Compound & Symmetry & System & Functional & Average lateral strain [%] \\
\hline
wurtzite indium(III) antimonide & P6$_3$mc & uniaxially strained by +2.4% along [0001] & DFT-r2SCAN & -0.417 \\